MgPbHg2S4 [I-42m, #121] / HISS / K_0 56 GPa
ZnFeSe2 [P-4m2] / rVV10 (remark: not the ground state) / K_0 26 GPa
MgZnSe2 [P3m1] / PET-MAD-S 1.6 (machine-learned potential) / K_0 53 GPa
La3ZnN3 [P4/mmm, #123] / PET-OMat-S (machine-learned potential) / K_0 107 GPa